{"compound": "LaIr₂Zn₉ intermetallic", "space_group": "I4₁/amd", "method": "r²SCAN", "width of the hyperbolic frequency range [eV]": 0.00, "mean interband ε″ (800–2500 nm)": 46}
{"compound": "chromium vanadium telluride CrV₂Te₄", "space_group": "C2/m", "method": "r²SCAN", "Cr 3d orbital occupancy per atom": 4.9, "occupied Cr 3d band center relative to the Fermi level [eV]": -2.21, "V 3d orbital occupancy per atom": 3.8, "occupied V 3d band center relative to the Fermi level [eV]": -1.63, "Te 5s orbital occupancy per atom": 1.8, "occupied Te 5s band center relative to the Fermi level [eV]": -11.52}
{"compound": "FeRhIrPt", "space_group": "Pmmm", "method": "r²SCAN", "Pt 5d orbital occupancy per atom": 8.9, "occupied Pt 5d band center relative to the Fermi level [eV]": -4.04}
{"compound": "Sc6Ru5Cu", "space_group": "Immm", "method": "r²SCAN", "mean interband ε″ (800–2500 nm)": 26}
{"compound": "Y₂CoZn intermetallic", "space_group": "P2₁/m", "method": "r²SCAN", "shortest Co–Zn bond length [Å]": 2.51, "shortest Y–Co bond length [Å]": 2.90}
{"compound": "strontium silver fluoride SrAg₅F₈", "space_group": "I4̄m2", "method": "r²SCAN", "first-order pressure coefficient of the electronic gap [meV/GPa]": -4.0, "calculated band gap volume deformation potential [eV]": 0.27, "calculated dE_g^dir/d ln V [eV]": 0.16, "d ln M/d ln V": -0.01, "bulk modulus (K) [GPa]": 68.0}
{"compound": "Mg₂ZrZn₄ intermetallic", "space_group": "Immm", "method": "r²SCAN", "Drude plasma frequency [eV]": 4.57, "rms band velocity at the Fermi level [×10⁵ m/s]": 5.66, "interconnect figure of merit ρλ [×10⁻¹⁶ Ω m²]": 14.6, "smallest intraband plasma frequency [eV]": 3.53, "maximum plasma frequency [eV]": 5.69, "ρλ product along the best axis [×10⁻¹⁶ Ω m²]": 9.95}
{"compound": "actinium zirconium ruthenium oxide AcZrRuO₆", "space_group": "P312", "method": "r²SCAN", "electron band mass [mₑ]": 8.60}
{"compound": "La₄SbTeSe₂", "space_group": "Imma", "method": "r2SCAN+rVV10", "absorption cross section per unit volume of a small sphere in water from 400 to 700 nm [μm²/μm³]": 14, "absorption cross section per unit volume of a small sphere in water from 700 to 1350 nm [μm²/μm³]": 21}
{"compound": "palladium indium antimonide PdInSb", "space_group": "P4₂/mmc", "method": "r²SCAN", "shortest Pd–In bond length [Å]": 2.81, "shortest Pd–Sb bond length [Å]": 2.81}
{"compound": "C₉H₁₄Br₄", "space_group": "P1̄", "method": "r2SCAN+rVV10", "average C Bader charge [e]": 0.02, "average H Bader charge [e]": 0.02, "average Br Bader charge [e]": -0.10}
{"compound": "Sr2MgGa4Ge3", "space_group": "P-4m2", "method": "r²SCAN", "ΔHf [eV per atom]": -0.3}
{"compound": "Y₆CS₅", "space_group": "C2/m", "method": "r²SCAN", "worst-axis resistivity scaling figure of merit ρ0 × λ [×10⁻¹⁶ Ω m²]": 20.1}
{"compound": "yttrium bismuth sulfide Y₅BiS₄", "space_group": "C2/m", "method": "r²SCAN", "EFG tensor eigenvalue Vzz for Bi [×10²¹ V/m²]": -3.53, "asymmetry parameter η of the Bi EFG tensor": 0.84, "Bi quadrupolar coupling constant CQ (absolute value) [MHz]": 36.0, "maximum bismuth nuclear quadrupole resonance (NQR) frequency [MHz]": 5.64}
{"compound": "Ba₂InSn₂ intermetallic", "space_group": "C2/m", "method": "HSE", "calculated band gap [eV]": 0.0}
{"compound": "ordered Fe₂Ga₀.₅Al₂.₅", "space_group": "Pmmm", "method": "r²SCAN", "elastic stiffness C11 [GPa]": 195, "elastic stiffness C12 [GPa]": 86.7, "elastic stiffness C13 [GPa]": 78.0, "elastic stiffness C22 [GPa]": 123, "elastic stiffness C23 [GPa]": 90.7, "elastic stiffness C33 [GPa]": 220}